Calculated properties

At the r²SCAN level, the Sb 3d core level of Nb5Sb4 [I4/m] (reference: antimony, in space group 166) shows a binding energy with respect to E_F of 527.50 eV, a chemical shift of the core level of -0.70 eV, a core-level binding energy shift due to initial-state effects of -0.87 eV and a core-hole screening contribution to the binding energy shift of 0.17 eV. According to r²SCAN, Ba2SrTeO6 [R-3, no. 148] has a linear strain along a (%) per 1% increase in volume of 0.32 and a percentage change in lattice constant c for a volume change of 1% of 0.37.